First-principles data

Q: What does r2SCAN on HSE06 geometries give for Be on Ga's site next to Mn on Ga's site in wurtzite GaN in P63mc (charge +1, spin 1, about Cs symmetry, nucleus: Ga with 4 N at 1.93 to 2.03 Å, 3.22 Å from the atom with the most spin, mean of 2 alike) (remark: the isotropic part lacks core polarization; in a test radical the isotropic part was over 25% off the all-electron value)?
A: The gallium-69 contact hyperfine constant is 23.3 MHz and the ⁶⁹Ga anisotropic hyperfine parameter b (A∥ = a + 2b) is 1.59 MHz.